First-principles data

[DFT (r2SCAN)] ZnSc2O4 [R3m], N_O defect (site 2 of 4), 1/16 substitution: total spin moment per cell = 1 μB, largest atomic spin magnetic moment = 0.620 μB
[MACE-MPA-0 (machine-learned potential)] AlRhIrTi [Imm2]: bulk modulus B = 234 GPa
[TM] V2TaN [C2/m], (010) surface, 8.7 Å thick layer: theoretical energy gap = 0.0 eV
[DFT (r2SCAN)] Cu2ZnGeTe4 [I-4], Si substituting for Te, 1 in 16: lattice parameter along the a axis = 5.976 Å, c-axis length = 11.95 Å, average distance from the dopant site to its 4 nearest neighbors = 2.362 Å, per-atom volume change ΔV/V0 = -1.952 %
[DFT (LDA)] SnCs2Cl4Br2 [I4/mmm], (100) surface, 3.8 Å thick layer (remark: doubtful: it includes the strain energy of another functional's geometry): γ_surf = 0.2 J m-2
[DFT-PBEsol] In2MgP2 [P6_3/mmc], (10-10) surface, 10.2 Å thick layer: density of states within about 0.2 eV of the Fermi energy = 0.629 states/eV per atom
[r²SCAN+SOC] CuLuSi [P6_3/mmc]: density of states within about 0.2 eV of the Fermi energy = 0.338 states/eV per atom
[DFT-PBEsol] KIBr6 [P-1], H_i^0 defect, 24-site supercell: total spin moment per cell = 1 μB, largest atomic spin magnetic moment = 0.401 μB